Rh2O3(II)-type Al₂O₃, substitutional Ni impurity at the Al site, site fraction 1/16 | r2SCAN meta-GGA | net spin moment of the cell 1 μB | largest spin moment on one atom 0.865 μB
Cu₂FeAlO₄ (space group P3̄m1) | HSE06 hybrid DFT (remark: doubtful: it includes the strain energy of another functional's geometry) | formation energy -1.71 eV/atom
Sr₂Zn₃Ga₅ (space group P4̄m2), neutral Sr vacancy, relative to the pure elements, supercell of 30 atoms | DFT (PBEsol) | formation energy 3.27 eV
TiHf₂S₆ (space group P3̄1m) | rev-vdW-DF2 | formation energy -1.63 eV/atom
Rb₂PdF₃Br (space group Amm2) | SevenNet-0 (machine-learned potential) (remark: without LO-TO splitting) | highest zone-center phonon frequency 506 cm-1
MnCo₂InN (space group P2/m) | HSE06 hybrid DFT (remark: not the ground state) | largest spin moment on one atom 3.456 μB
Ca₄La (112̄0) surface (space group R3̄m), 5.7 Å slab | DFT (PBEsol) | surface energy 0.64 J/m2
Ba₂RhH₅ (space group I4mm) | r2SCAN meta-GGA | volume 16.2 Å³/atom
Ta₃V₃O₁₃ (space group Cm) | r2SCAN meta-GGA | largest spin moment on one atom 1.297 μB
Sc3Au2Al3Zn (space group Cm) | r2SCAN meta-GGA | volume 18.0 Å³/atom
Sc₂Ni₂Zn (010) surface (space group Immm), 5.1 Å slab | r2SCAN+rVV10 | work function 3.95 eV
ordered Ta₀.₅Nb₀.₅N (space group P3m1), substitutional Ti impurity at the Nb site (site 4 of 4), x_Ti = 25% | r2SCAN meta-GGA | lattice constant a 2.956 Å | lattice constant c 22.17 Å | mean distance from the doped site to its 6 nearest neighbours 2.157 Å | change in volume per atom -1.304 %
KH₃Cu₂S₂O₁₀ (space group C2/m), substitutional Au impurity at the Cu site, site fraction 1/4 | WC (remark: doubtful: it includes the strain energy of another functional's geometry) | substitution energy 2.14 eV
Ti₂VC₃ (space group I4/mmm) | MGGAC | density of states within about 0.2 eV of the Fermi level 0.320 states/eV per atom
HfMn4In (space group F-43m), Ta substituting for Hf, 1 in 4 | DFT (PBEsol) | density of states within about 0.4 eV of the Fermi level 1.225 states/eV per atom | spin polarisation near the Fermi level 30.55 % | net spin moment of the cell 9.336 μB | largest spin moment on one atom 0.682 μB
Ti₃Co₅ (space group Cmmm), substitutional Sc impurity at the Ti site (10-fold site), site fraction 1/12 | r2SCAN meta-GGA (remark: doubtful: the cell isn't fully relaxed) | substitution energy -0.29 eV
CaAgCu2Ni2 (space group Imm2) | HSE06 hybrid DFT | elastic Debye temperature 336.0 K
Au₃Ag₇Al (space group P3), neutral Au vacancy, relative to the pure elements, supercell of 33 atoms | r2SCAN meta-GGA | formation energy 0.99 eV
Ta3Nb4C3N4 (space group P3m1), O substituting for N (site 2 of 4), 8.33% O | r2SCAN meta-GGA | lattice constant a 2.990 Å | lattice constant c 20.11 Å | mean distance from the doped site to its 6 nearest neighbours 2.285 Å | change in volume per atom 0.079 %
TmZnSn₂ (space group P4/nmm) | r2SCAN meta-GGA | density of states within about 0.2 eV of the Fermi level 1.054 states/eV per atom | spin polarisation near the Fermi level -57.55 % | largest spin moment on one atom 1.518 μB
RhCo3N (space group Pm-3m) | PBEsol+DMFT | largest lasting moment of a d shell in the paramagnet 0.822 μB | largest instantaneous moment of a d shell 1.644 μB
RhClI₂, substitutional Se impurity at the I site in a sheet, site fraction 1/16 | r2SCAN meta-GGA | net spin moment of the cell 1 μB | largest spin moment on one atom 0.424 μB
As2Se3 (space group C2/m), V substituting for As (3-fold site), 1 in 12 | r2SCAN+rVV10 | net spin moment of the cell 2 μB | largest spin moment on one atom 1.925 μB
ordered Hf₀.₈Ti₀.₂N (001) surface (space group I4/m), 4.5 Å slab | HSE06 hybrid DFT (remark: doubtful: it includes the strain energy of another functional's geometry) | surface energy 1.60 J/m2
CsCaP (space group P4/nmm), neutral P self-interstitial, 48 atoms/cell | r2SCAN+D3(BJ) | computed widest gap near the Fermi level 1.323 eV | computed gap between filled and empty levels 0.323 eV
Ba₅Ag (space group P4/mmm) | PET-MAD-S 1.6 (machine-learned potential) | formation energy -0.06 eV/atom
Nb2Mo2S3Se5 (space group Cm), sheet, 2 layers | HISS (remark: doubtful) | electron affinity 5.93 eV
ordered SnS₁.₂Se₀.₈, two-dimensional crystal | HSE12 | computed widest gap near the Fermi level 2.039 eV | computed gap between filled and empty levels 2.039 eV
Pd₅Cu₃ (space group Cmmm), substitutional Ag impurity at the Cu site (next to 2 Cu and 10 Pd), site fraction 1/12 | DFT (PBEsol) | density of states within about 0.4 eV of the Fermi level 0.927 states/eV per atom
Hf3ZrSe8 (space group R-3m) | HSE06+D3(BJ) | mean electron effective mass 0.33 m_e
Ti₄W (space group P2₁/m) | DFT (PBEsol) | density of states within about 0.2 eV of the Fermi level 1.561 states/eV per atom
W₂MoSe₂Te₄ (space group P3m1), neutral W vacancy (next to 6 Se), 36 atoms/cell | BEEF-vdW (remark: doubtful: the moment doesn't fit the electron count, so bands are partly filled on this k-mesh) | net spin moment of the cell 1.462 μB | largest spin moment on one atom 0.290 μB